First-principles data

Task: estimate the HSE06 hybrid DFT result for Ba2Ag5AsSe5S in Cm.
Answer: theoretical band gap 1.02 eV